Computed values

orthorhombic VZn$_3$ (Fmmm) by PBEsol+SOC => magnetic moment 0.5 μB/atom
cubic HfPdNiGa (F$\bar{4}$3m) by DFT (PBEsol) => density of states within about 0.2 eV of the Fermi level 0.635 states/eV per atom, mean Fermi velocity 3.979 10⁵ m/s
orthorhombic TiNbRh$_2$Pt$_2$Zn$_2$ (C222) by DFT (PBEsol) => formation energy -0.7 eV/atom
rhombohedral TiNb$_2$AlC$_3$ (R3m) by MACE-MPA-0 (machine-learned potential) (remark: doubtful: the cell is unstable against strain in DFT) => shear modulus (Hill average) 51.35 GPa, Young's modulus (Hill average) 141.0 GPa, elastic constant C11 375.8 GPa, elastic constant C12 157.9 GPa, elastic constant C13 128.9 GPa, elastic constant C33 191.6 GPa